Computed values

Formula, Space group, System, Functional, Remark, Result
CaF2, Fm-3m, "O on F's site next to O on F's site, charge 0, D2h symmetry, local vibrational mode: the 2nd highest of 3", DFT (r2SCAN), -, kinetic energy distribution (KED) fraction for one of the two O atoms in the defect 0.36; fractional contribution to the mode's kinetic energy from the defect's other oxygen atom 0.32; kinetic energy fraction of the mode localized on a Ca neighbor at 2.24 Å from the defect O 0.10; kinetic energy fraction of the mode localized on a Ca neighbor at 2.25 Å from the defect O 0.10; angle between ⟨110⟩ and the displacement of one of the two O atoms in the defect 0 °
"wurtzite AlN with Mg on 25% of the cation sites and Zr on 25% of the cation sites, with the dopants confined to every second basal plane", -, "stress-free, Al24Mg12Zr12N48 cell, single domain", DFT (r2SCAN), not checked against measurements, elastic stiffness constant C11 267 GPa; elastic stiffness constant C12 116 GPa; elastic stiffness constant C13 114 GPa; elastic stiffness constant C33 199 GPa; elastic stiffness constant C44 72 GPa
8-formula-unit CaTiO3 perovskite supercell with 1 Sr substituted for Ca and 1 Hf for Ti, -, "monodomain at 0 K and constant strain, one unstressed quasi-random configuration, SG P1, pseudocubic lattice parameters a ≤ b ≤ c", DFT-LDA, "the same calculation in r2SCAN+rVV10 missed its lab check; the perovskite cell's tilts and polarity may come from its cation order; the cell is polar, so this may be a frozen ferroelectric's response; r2SCAN+rVV10 overestimates undoped CaTiO3's permittivity", smallest principal value of the zero-frequency dielectric tensor 113; second-largest principal static dielectric constant 222; largest eigenvalue of the static dielectric tensor 265
GaAl3P4, P-43m, "Hf on the Al site, ordered alloy, at the chemical-potential limit that minimizes the defect formation energy, μ_Hf = -1.82 eV and μ_Al = -0.44 eV referenced to the elements", r2SCAN with HSE06 band edges, not checked against measurements, defect formation energy of the +1 charge state for EF at the valence band edge 0.92 eV; formation energy with the Fermi level at midgap 2.07 eV